Computed values

Al4CO4 (Cmc21), interstitial C by r²SCAN with HSE06 band edges -> E(2+/+) - E_VBM 1.93 eV, E_CBM - E(2+/+) 3.26 eV, E(+/0) - E_VBM 2.88 eV, E_CBM - E(+/0) 2.31 eV, E(0/−) - E_VBM 4.46 eV, E_CBM - E(0/−) 0.72 eV
cobalt phosphoselenide (CoPSe) (Pbca), selenium-site nitrogen (NSe) by r²SCAN with HSE06 band edges (remark: further charges may be stable) -> E(0/−) - E_VBM 0.57 eV, E_CBM - E(0/−) 0.89 eV
monoclinic zirconia (P21/c), hafnium–vacancy complex (HfZr–VO) by PBE0 -> E(2+/+) - E_VBM 4.09 eV, E(+/0) - E_VBM 4.40 eV, E(0/−) - E_VBM 5.39 eV
Ga2SrGe2O8 (P21/c), gallium-site magnesium (MgGa), crystallographic site 4e, x/a = 0.43, y/b = 0.08, z/c = 0.73 by r²SCAN with HSE06 band edges -> E(0/−) - E_VBM 2.02 eV, E_CBM - E(0/−) 3.13 eV